First-principles data

Fe₂Ge₂Nd in I4/mmm by r2SCAN meta-GGA → shear modulus 54.7 GPa, Young's modulus 140 GPa, Poisson ratio 0.28, density 7.59 g/cm³, hydrostatic bulk modulus 107 GPa, universal anisotropy index 0.24
Ca2Ir2Zn3Ga in Cm by r2SCAN meta-GGA → nearest neighbours (Ir–Ga) 2.51 Å, nearest neighbours (Ir–Zn) 2.53 Å, nearest neighbours (Ca–Ir) 2.92 Å
C₃H₄N₄Na₂O₇ in C2/c by r2SCAN+rVV10 → elastic constant (C11) 59.1 GPa, elastic constant (C12) 22.6 GPa, elastic constant (C13) 30.0 GPa, elastic constant (C22) 32.7 GPa, elastic constant (C23) 16.6 GPa, elastic constant (C33) 71.0 GPa
Cr₄MnNb₅ in P4/mmm by r2SCAN meta-GGA → plasma frequency 5.87 eV, rms Fermi velocity 5.03 ×10⁵ m/s, resistivity times mean free path 7.84 ×10⁻¹⁶ Ω m², lowest plasma frequency 5.06 eV, highest plasma frequency 6.24 eV, resistivity times mean free path along best axis 6.84 ×10⁻¹⁶ Ω m²
Y2CuAg3 in P4mm by r2SCAN meta-GGA → electrons per atom (filled shells, Y 4d) 2.3, band centre from the Fermi level (filled shells, Y 4d) -2.19 eV, electrons per atom (filled shells, Cu 3d) 9.7, band centre from the Fermi level (filled shells, Cu 3d) -2.94 eV, electrons per atom (filled shells, Ag 4d) 9.7, band centre from the Fermi level (filled shells, Ag 4d) -5.26 eV
AgCuSnF6 in P-31c by HSE06 hybrid DFT → computed band gap 1.25 eV
OS₂Sm₂ in P2₁/c by r2SCAN shifted to the HSE06 gap (remark: 4f levels left out) → onset of direct absorption at 1 per μm 3.50 eV, computed onset above band gap 0.14 eV, onset of direct absorption at 10 per μm 3.96 eV, direct absorption at 589 nm 0.00 per μm, efficiency of an ideal solar cell 0.5 μm thick by direct absorption 1.2 %
Cl₆GdRh in C2 by r2SCAN+rVV10 → magnetisation 0.40 T